Simulation summary

Within ωB97M-V/SMD//B3LYP-D4, TS1 of Si-N scission by HF(aq) (silicon nitride modeled as the cluster Si(NH<sub>2</sub>)<sub>3</sub>-NH<sub>2</sub>) (2 further explicit waters, etchant at 1 mol/L, associative path; at this point: Si-F forms) is found to have a Wiberg index of the scissile Si–N bond to the leaving group of 0.79, an IAO partial charge of the central Si of 1.75 e, an intrinsic atomic orbital (IAO) charge of the departing nitrogen of -1.06 e and a Wiberg index for the partially formed Si-F bond of 0.17. Within RPBE on r²SCAN geometries, Ti-site Hf in amorphous Ti<sub>47</sub>N<sub>33</sub>O<sub>20</sub> (averaged over sites) (remark: not checked against measurements; a learned potential made the glass; sites were chosen for an easy hop of the host's atom) is found to have an energy gained on bringing a Ti vacancy from far away to a neighbouring site of 0.24 eV, a hopping barrier to a neighbouring vacant Ti site of 0.93 eV and a Q − Q<sub>self</sub> for the vacancy hop, with Ti as the self-diffusing atom (barrier difference less binding) of -0.26 eV. The Sc<sub>Hf</sub>–N<sub>O</sub> center in polar orthorhombic HfO<sub>2</sub> (No. 29) (charge +3, spin 1/2, on the O site with 3 Hf at a mean 2.10 Å, about C1 symmetry, nucleus: O with 1 N at 1.34 Å, 1 Sc at 2.14 Å and 2 Hf at 2.36 to 2.81 Å, 1.34 Å from the atom with the most spin) was studied in DFT-HSE06 (remark: the electron may be partly the host's own), where its ¹⁷O Fermi contact term equals -20.1 MHz, its A<sub>dip</sub>(¹⁷O) (A∥ = A<sub>iso</sub> + 2A_dip) equals -35.4 MHz, its ¹⁷O quadrupole coupling constant equals -12.2 MHz, its nuclear quadrupole coupling asymmetry η equals 0.41, its integrated spin magnetization in the atom's Voronoi volume equals 0.190 electrons and its spin-up minus spin-down s occupation in the atom's PAW sphere equals 0.003 electrons. Rh substituting for one Ti atom at a depth of 1.3 Å in Al-terminated Al<sub>3</sub>Ti(110) was studied in r²SCAN+rVV10 on rescaled rev-vdW-DF2 geometries (remark: the same calculation in rev-vdW-DF2 missed its lab check on pure metals), where its Rh-for-Ti substitution energy vs. solid rhodium and titanium equals -0.35 eV and its impurity segregation energy, E(this site) − E(same site type 4.0 Å deep) equals 0.12 eV. Tc on Mg's site in MgO (Fm-3m) (charge +1, spin 1, about D4h symmetry, nucleus: O with 1 Tc at 2.12 Å and 5 Mg at 2.12 Å, 2.12 Å from the atom with the most spin, mean of 4 alike) was studied in DFT-HSE06, where its ¹⁷O HFC principal value A<sub>ii</sub> (lowest in magnitude) equals 2.46 MHz, its intermediate-magnitude principal value of the ¹⁷O hyperfine tensor equals 3.44 MHz, its ¹⁷O principal hyperfine coupling constant (largest in magnitude) equals -6.52 MHz and its A<sub>iso</sub>^core(¹⁷O) equals 1.29 MHz. Within DFT-r2SCAN, an O atom (bonded to 1 In and 3 Zn; 3.54 Å from the defect) at interstitial H (charge -1; as H on metal; nearest metals Zn at 1.6 Å, Zn at 1.7 Å, Zn at 2.8 Å, Zn at 3.1 Å and Zn at 3.2 Å) in amorphous ternary oxide containing indium and zinc in a mole ratio of 1 to 3 (remark: not checked against measurements; a learned potential made the glass; usually not the lowest form at this charge; includes a lasting rearrangement of the glass; without the cell's charged background, about 0.2 eV higher per unit of positive charge; with the core hole its sign may differ) is found to have an initial-state O 1s core-level binding energy shift relative to the O average in the defect-free film of 0.08 eV and an initial-state chemical shift of the O 1s XPS binding energy from the same atom's defect-free value of -0.12 eV. Within DD-PBE0 + transition-state theory with r²SCAN prefactors, H interstitial in 2:2:1 (In:Ga:Zn) amorphous In-Ga-Zn oxide (remark: a learned potential made the glass; the activation energy is too high, to judge by measurements) is found to have a SD over samples of the activation energy for defect diffusion (charge +1, 100–400 °C) of 0.15 eV. The reaction Sb2(g) → Sb2* (adsorption of a growth species) on (2×2) reconstruction of clean GaAs(111)B (1.66 nm² supercell) was studied in RPBE//r²SCAN+rVV10 (remark: not checked against measurements; a bond of the slab itself opens), where its adsorbate binding energy E<sub>b</sub> (negative if bound) equals -0.48 eV. a free-standing ZrO<sub>2</sub> slab (parent phase: polar orthorhombic Pca21, orientation: (010), cation layers: 4) (polar c axis, 2 O replaced with F (2 F per O) on each face of a 27 Å² surface cell) was studied in PBEsol on r²SCAN+rVV10 geometries (remark: not checked against measurements; the bare film is only metastable; it may have no barrier to the lower form; only metastable), where its surface reaction energy for HF on the bare film, per O swapped for 2 F with H<sub>2</sub>O eliminated (negative if downhill) equals -2.188 eV. A Ga atom (bonded to 5 O at 1.87 to 2.04 Å) (the higher in coupling of 2 such) in amorphous Ga-Zn oxide (Ga:Zn = 5:1) (defect-free, quenched sample 7) was studied in DFT-r2SCAN (remark: such values missed their lab check; a learned potential made the glass), where its ⁷¹Ga quadrupolar coupling constant C_Q equals 7.7 MHz and its asymmetry parameter of the nuclear quadrupole interaction equals 0.70. Within CCSD(T)//ωB97X-D3(BJ), the gas-phase dissociative electron attachment e⁻ + BCl2(OPh) → BCl(OPh) + Cl⁻ (remark: not checked against measurements) is found to have a 0 K thermochemical threshold energy of 1.61 eV. A Ga atom (bonded to 3 I) of gaseous gallium triiodide (GaI3) (free molecule) was studied in all-electron r²SCAN ΔSCF on r²SCAN+rVV10 geometries (remark: its lab check passed, but lacked some of these elements), where its Ga 2p3/2 binding energy shift relative to Ga bonded to 3 C in gas-phase trimethylgallium equals 1.97 eV. the aqueous cleavage of the Si-O bond of SiF3-OSO2OH (a cluster model of SiO2 in sulfuric acid) by HF with H3O⁺ (associative mechanism, 3 additional explicit waters, preformed etchant complex at 1 mol/L) was studied in ωB97M-V/C-PCM//B3LYP-D4 (remark: this method missed its lab check), where its free energy of the adduct intermediate relative to the isolated reactants at 25 °C equals -4.1 kJ/mol. Within r²SCAN on HSE06 geometries, the Vac<sub>Al</sub>–Hf<sub>Al</sub> center in sapphire (Al<sub>2</sub>O<sub>3</sub>) (charge -3, spin 1/2, about C1 symmetry, nucleus: Al with 6 O at 1.81 to 2.03 Å, 3.57 Å from the atom with the most spin) is found to have an integrated spin magnetization in the atom's Voronoi volume of 0.005 electrons. gaseous MnCp(CO)(NCMe) (name: (acetonitrile)(carbonyl)(cyclopentadienyl)manganese) was studied in ωB97M-V//ωB97X-D3(BJ) (remark: a ground state's spin is unsure), where its ΔE<sub>relax</sub> (cation, neutral geometry → cation geometry) equals -0.55 eV. Within r²SCAN-D4//rev-vdW-DF2, the sublimation In2(C8H15N2)2(Me)4(s) → In2(C8H15N2)2(Me)4(g) (C8H15N2 has SMILES CC(C)(C)N=C1CCC[N-]1) (molecular crystal, space group P21/c, 4 formula units per primitive cell, hypothetical packing copied from the Al analogue) (remark: the same calculation in rev-vdW-DF2 missed its lab check on differences between like compounds; the real compound may be bridged, and far less volatile) is found to have an electronic sublimation energy (no vibrational corrections) of 126.8 kJ/mol, a sublimation enthalpy at 298 K, estimated as the static lattice energy magnitude minus 2RT of 121.8 kJ/mol and a D4 dispersion contribution to the static sublimation energy of 90.9 kJ/mol. An O atom (bonded to 1 H at 1.02 Å and 2 Si at 1.76 to 1.81 Å; bonded to the added H; 2.7 Å into the amorphous SiO2 from the interface at the Si face (0001) of 4H-SiC) at an O vacancy with added 2 H (charge +2; 1.2 Å into the amorphous SiO2 from the interface at the Si face (0001) of 4H-SiC) in a stack of SiO<sub>2</sub>/4H-SiC stack with (0001) and (000-1) interfaces was studied in r²SCAN ΔSCF on HSE06 geometries (remark: atoms' shifts narrowly missed their lab check; one small model of the interface; the passivant doesn't stay bonded at the defect), where its O 1s core-level shift with respect to the mean binding energy in the interior of a-SiO<sub>2</sub> without the defect equals 2.61 eV. the gas-phase insertion MoO2Br2 + SiHCl → MoO2(SiHBrCl)Br was studied in ωB97X-D3(BJ) (remark: a species has a lower, rearranged form), where its Hirshfeld charge of the molybdenum atom in the product equals 0.74 e and its Hirshfeld charge of the silicon atom in the product equals 0.20 e. Within RPBE//rev-vdW-DF2, Ir(acac)(CO)<sub>2</sub>* → Ir(CH<sub>3</sub>C(O)CC(CH<sub>3</sub>)O)(CO)<sub>2</sub>* + H* on Ir(211) with 4.4 preadsorbed Al atoms per nm² (1.82 nm² cell, acac: acetylacetonate) (remark: an adsorbed state may be short-lived; only an estimate, as no saddle converged) is found to have an intrinsic activation energy of the surface step, from the adsorbed reactant of 0.95 eV. The band of the Hf-Cl stretch of Cl bonded to Hf and La (one mode per cell) at the reacting site after the step HfCl4 → HfCl3* + Cl* on clean hexagonal La<sub>2</sub>O<sub>3</sub>(0001) (1.2 nm² surface cell) was studied in DFT-PBEsol (remark: other bonds also changed, which the equation doesn't show; the product may have lower forms), where its ⟨d⟩ of the stretching bonds equals 2.434 Å. An In atom (bonded to 5 O at 2.07 to 2.34 Å) in amorphous ternary oxide containing indium and zinc in a mole ratio of 2 to 1 (undefected host, quenched structure no. 8) was studied in HSE06 on r²SCAN geometries (remark: such values missed their lab check, which had only other elements; a learned potential made the glass), where its quadrupole coupling constant C_Q of ¹¹⁵In equals -255 MHz. Within BEEF-vdW on rescaled rev-vdW-DF2 geometries, substitutional S replacing one Si atom at a depth of 5.4 Å beneath the Si-terminated C49-TiSi<sub>2</sub>(021) surface (setting with a < c < b) (remark: the same calculation in rev-vdW-DF2 missed its lab check on pure metals; the real surface would probably be partly covered by its own adatoms) is found to have a S-for-Si substitutional energy with μ(S) = E(H<sub>2</sub>S, gas) − E(H<sub>2</sub>, gas) and μ(Si) = E(solid Si) per atom of 0.52 eV. Within RPBE on rescaled r²SCAN geometries, Ti on one Mo site paired with F displaced from the center of a second, vacant Mo site in Mo (No. 229) (separated by 2.07 Å, their lattice sites by 2.73 Å, 1 host atom adjacent to both, 3 Mo around F, 108-site supercell) (remark: the same calculation in r2SCAN missed its lab check on indium's pairs in Cu and Ag; may include binding to the vacancy beside F) is found to have a binding energy (positive for attraction) of 0.369 eV. A free-standing 1.94 nm thick (001) film of Al3Zr (I4/mmm) (D023 structure, 13 atomic layers, both faces Al-terminated and cut 2.14 Å above the next Al/Zr layer, 300 K, current along [010]) was studied in PBEsol on rescaled r²SCAN geometries (remark: not checked against measurements), where its G<sub>ball</sub>/W (ΔE<sub>F</sub> = -0.2 eV) equals 9.88 G₀/nm, its G<sub>ball</sub>/W (ΔE<sub>F</sub> = -0.1 eV) equals 11.5 G₀/nm, its G<sub>ball</sub>/W (ΔE<sub>F</sub> = +0.1 eV) equals 13.6 G₀/nm and its G<sub>ball</sub>/W (ΔE<sub>F</sub> = +0.2 eV) equals 13.5 G₀/nm.